HSE06 run on cubic ScZr3N (Pm-3m, No. 221), neutral Zr vacancy (V(Zr)), supercell size: 35 atoms finished: average DOS within approximately ±0.4 eV of the Fermi level = 0.700 states/eV per atom
HSE06 run on rhombohedral SrMg4AgZn2 (R-3m, No. 166) finished: single-crystal elastic constant C33 = 44.08 GPa, single-crystal elastic constant C44 = 17.84 GPa, ν (Hill average) = 0.257
PET-OMAD-S (machine-learned potential) run on monoclinic Au7Ag5 (C2/m, No. 12) finished: bulk modulus B = 136 GPa
r²SCAN run on triclinic Rb2ZnP2Se6 (P-1, No. 2), Sb-for-Se substitution (Sb(Se)) (site 5 of 6), 1/24 substitution finished: total spin magnetic moment of the cell = 1 μ_B, maximum site-projected spin moment = 0.308 μ_B